thermal ALD of Ir on Ir(100) using Ir(hfac)(CO)2 followed by N2H4, doses: 10 Pa for 2 s then 100 Pa for 10 s, with 5 s purges, hfac: hexafluoroacetylacetonate by a mean-field microkinetic model on optB88-vdW//rev-vdW-DF2 (worse than guessing on published processes) (remark: this model missed its lab check; the model has no sink for the precursor's carbon, so any that stays limits growth; self-limited growth) → net Ir gain per ALD cycle at a substrate temperature of 400 °C 2.1 atoms/nm²